Within WC, MnP-type TeZr (001) (10.6 Å thick film) is found to have a calculated energy gap of 0.0 eV.
NiTi (space group #123) was studied in PBEsol, where its DOS within ~0.4 eV of E_F equals 1.341 states/eV per atom, its direction-averaged ω_p equals 6.022 eV, its basal-plane Drude plasma energy ħω_p equals 5.936 eV, its c-axis Drude plasma frequency equals 6.189 eV, its ρ_0λ averaged over transport directions equals 5.143 10⁻¹⁶ Ω m² and its bulk resistivity × MFP, basal plane equals 5.256 10⁻¹⁶ Ω m².